Ga₂AlPAs₂ (space group P3m1), (112̄0) biaxial strain, ε = -1.5%
functional: DFT (PBEsol)
calculated band gap E_g: 1.0 eV

Sr₂MnFeO₆ (space group P4/mmm), (100) biaxial strain, ε = +1.6%
functional: DFT (PBEsol)
remark: doubtful
spin polarization around the Fermi energy: 31.47 %

In₂SeS, free-standing 2D crystal, +2% in-plane uniaxial strain perpendicular to the shortest lattice vector
functional: PBEsol+D3
electron band mass: 0.20 m₀

Bi2Te3-type diindium tritelluride
functional: PBE+rVV10L
remark: doubtful: it includes the strain energy of another functional's geometry
E_f: -0.2 eV atom⁻¹
observed: In2Te3 (ZnS type, F-43m): formation enthalpy -199 kJ/mol (298 K)

Zr2N (space group P42/mnm), -3% biaxial strain in the (001) plane
functional: DFT (PBEsol)
cell volume per atom: 15 Å³ per atom

Ag₂CoSnO₄ (space group C2/m), ferromagnetic (110) sheets with alternating magnetization
functional: DFT (PBE)
largest single-site spin moment (m_max): 2.467 Bohr magnetons
energy difference ΔE relative to the calculation started from ferromagnetic (FM) order: -19.37 meV per Co atom

Cd₃ZnS₄ (space group P4̄3m)
functional: DFT (PBEsol)
ρ: 4.729 g/cm³
mean distance to the closest neighbouring atom: 2.409 Å
lattice parameter a: 5.712 Å
average nearest-neighbor distance at the 4-coordinate S site: 2.476 Å

CaPbHf₂O₆ (space group P4/mmm)
functional: PBE0@PBE
calculated direct band gap: 5.181 eV

Bi₄S₃Te₃, free-standing 2D crystal, uniaxially strained in-plane by +3%, normal to a shortest lattice vector, remaining dimensions unchanged
functional: DFT (PBEsol)
reciprocal of the direction-averaged inverse hole effective mass: 0.560 m₀
ΔE vs. the undeformed cell: 4.355 meV per atom
uniaxial stress as force per unit width (positive for tension): 1.684 N/m

MgZnO₂ (space group R3m)
functional: PET-OMat-S (machine-learned potential)
cell volume per atom: 12 Å³ per atom

SbSI (antimony sulfide iodide) (space group Pnma), +1.5% shear deformation between [010] and [100]
functional: PBE+D3(BJ)
reciprocal of the direction-averaged inverse hole effective mass: 0.528 m₀
ΔE vs. the undeformed cell: 0.218 meV per atom
shear stress: 0.165 GPa

TiMoSSe₃ (space group P3m1)
functional: DFT-LDA
remark: doubtful
D(E) averaged from about 0.2 eV below to about 0.2 eV above E_F: 0.267 states/eV per atom